Calculated properties

tetragonal ordered Cs<sub>0.5</sub>K<sub>0.25</sub>Rb<sub>0.25</sub>CaBi (I4mm)
functional: PET-OMat-S (machine-learned potential)
isotropic aggregate V<sub>S</sub>: 1.337 km/s
Θ<sub>D</sub> (elastic): 125.0 K

Sc4Au2CuGa (R-3m), (11-20) surface, 7.0 Å film
functional: r²SCAN
WF: 3.84 eV

rhombohedral ordered Cd<sub>0.2</sub>Hg<sub>0.4</sub>Zn<sub>0.4</sub>Se (R3m)
functional: HSE
mean atomic volume: 26.8 Å3/atom

tetragonal Ti<sub>2</sub>Te(101) surface (I4/mmm), thickness t = 13.0 Å
functional: r2SCAN+SOC
remark: doubtful: it includes the strain energy of another functional's geometry
surface formation energy: 1.68 J m⁻²

orthorhombic BaTi<sub>2</sub>Nb<sub>2</sub>O<sub>6</sub> (Cmmm), F<sub>O</sub> (6-fold site), 1/18 substitution
functional: HSE
theoretical largest energy gap near the Fermi level: 0.208 eV
theoretical E<sub>gap</sub> (HOMO-LUMO): 0.000 eV

monoclinic Bi<sub>2</sub>SSeCl<sub>2</sub> (Cm)
functional: r2SCAN+D3(BJ)
mean atomic volume: 28.8 Å3/atom

VCo3 (Pm-3m), As substituting for V, 1 in 8
functional: r²SCAN
ΔE<sub>sub</sub>: 0.83 eV

rhombohedral Y<sub>2</sub>Sc<sub>2</sub>In<sub>3</sub>N<sub>7</sub> (R3m), Sc<sub>Y</sub><sup>0</sup> (site 1 of 2), 42-atom supercell
functional: DD-RSH-CAM
theoretical largest energy gap near the Fermi level: 2.379 eV
theoretical E<sub>gap</sub> (HOMO-LUMO): 2.379 eV